compound & symmetry & case & functional & remark & result \\
\hline
(010)-oriented ordered Ta0.5Nb0.5Mo surface & Cmm2 & film thickness 6.9 Å & rev-vdW-DF2 & doubtful: it includes the strain energy of another functional's geometry & specific surface energy 2.87 J/m² \\
Mo3Hf2Si4 & P21/c & - & HISS & - & computed energy band gap 0.00 eV \\
Ba2AuSe & Pmmn & - & SOGGA & - & computed energy band gap 0.00 eV \\
PtIr3Eu2 & R-3m & - & PBEsol & - & formation energy from the elements -0.67 eV atom⁻¹ \\
(101)-oriented Ti5Te4 surface & I4/m & film thickness 10.3 Å & vdW-DF3-opt1 & - & vacuum work function 3.86 eV \\
ordered Ge6.5Si0.5C & P1 & Sb-on-Ge substitution (site 2 of 13), sublattice concentration 1/26 & HSE06 & - & substitution energy 0.40 eV \\
(100)-oriented perovskite TiMnO3 surface & - & film thickness 10.6 Å & r²SCAN & not the ground state & specific surface energy 1.12 J/m² \\
AgTa2F12 & P-1 & two-dimensional (2D) nanosheet, 1-layer & HSE12s & - & vacuum work function 9.59 eV \\
ordered Ga0.25Al0.75Sb & Cc & Ti-on-Al substitution (site 1 of 3), sublattice concentration 1/12 & SOGGA & - & M_tot per cell 1.001 μ_B; largest on-site spin moment 0.817 μ_B \\
Sn4AuCo & P4/mmm & - & r²SCAN & - & bulk modulus B 87 GPa \\
TiCs2F6 & Fm-3m & vanadium-on-Ti substitution, sublattice concentration 1/4 & PBEsol & doubtful: the run may have ended in a false, metastable or unconverged electronic or spin state & substitution energy 2.99 eV \\
ordered Ba0.5Ca0.5Mg0.5Zn0.5 & F-43m & - & optB88-vdW & - & DOS within ~0.4 eV of EF 0.826 states/eV per atom \\
stannite-type ZnCu2SiTe4 & - & Ir-on-Zn substitution, sublattice concentration 1/4 & LDA & doubtful: it includes the strain energy of another functional's geometry & substitution energy 2.28 eV \\
juangodoyite Na2CuC2O6 & P21/c & Mn substituting for Na, 1 in 8 & HSE06 & doubtful: it includes the strain energy of another functional's geometry & substitution energy 1.45 eV \\
(001)-oriented HfMgSb surface & P4/nmm & film thickness 22.0 Å & PBEsol & - & vacuum work function 3.80 eV \\
ordered In1.5Al0.5Se3 & Cm & Bi-on-Se substitution (site 2 of 6), sublattice concentration 1/18 & r2SCAN+rVV10 & doubtful & substitution energy 1.85 eV \\
AgBa8As5 & I-4 & neutral Ag antisite on the As site (site 1 of 2), pure-element reservoirs, 28-atom supercell & HSE06 & doubtful: it includes the strain energy of another functional's geometry & E_form 3.34 eV \\
(110)-oriented AlZnY2 surface & P4/mmm & film thickness 10.0 Å & WC & - & vacuum work function 2.95 eV \\
TiP2O6F2 & P-3m1 & two-dimensional (2D) nanosheet, 1-layer & r²SCAN & - & hole conductivity effective mass (directional harmonic mean) 1.283 m_e \\
Sn3Pd2Mg8 & Cmmm & neutral Mg vacancy (9-fold site), 26 atoms/cell & TM & - & DOS within ~0.4 eV of EF 0.365 states/eV per atom \\
Se8Te3O & C2 & - & r2SCAN+rVV10 & doubtful: it relaxed to a cell whose proportions differ from the given one's by over 8% & onset of the high-absorption region (α ≥ 10/μm) 1.666 eV; reflectivity at 589 nm 43.20 %; n at 589 nm 4.320; imaginary refractive index (589 nm) 1.457; n at 193 nm 1.731; imaginary refractive index (193 nm) 1.326 \\
Ca2Au3InAl4 & P-4m2 & neutral Au vacancy (4-fold site), 30-atom cell & HSE06 & - & DOS within ~0.4 eV of EF 0.365 states/eV per atom \\
Ga6Te5Se & - & Sn-on-Ga substitution (site 2 of 6) in a sheet, sublattice concentration 1/18 & PBEsol & doubtful & vacuum work function 4.15 eV \\
Mo2TiGe6 & C222 & neutral Mo vacancy, 36 atoms/cell & LDA & - & DOS within ~0.4 eV of EF 0.415 states/eV per atom \\